Simulation summary

BaThBr6 (Pmma), neutral Ba interstitial, 32-atom cell by PBE0 => largest on-site spin moment 0.314 μ_B